Computed values

RhPSe(110) surface (#198), slab thickness = 8.2 Å / LAK / ionization energy 4.61 eV
VTe<sub>2</sub>H (#160), ultrathin sheet, N = 3 layers / rVV10 / ionization energy 5.01 eV
Sr<sub>2</sub>SiO<sub>4</sub>(001) surface (#70), slab thickness = 12.9 Å / DFT-PBEsol / ionization energy 5.85 eV
FrK2As (Fm-3m), (110) surface, 11.7 Å film / r2SCAN+D4 / ionization energy 2.24 eV